Simulation summary

r²SCAN run on cobalt phosphosulfide (CoPS) (P2_1/c, no. 14), (001) surface plane, 13.3 Å slab finished: average nearest-neighbor distance ⟨dNN⟩ = 2.165 Å, film thickness (nucleus to nucleus) = 11.61 Å, minimum atomic pair distance r_min = 2.118 Å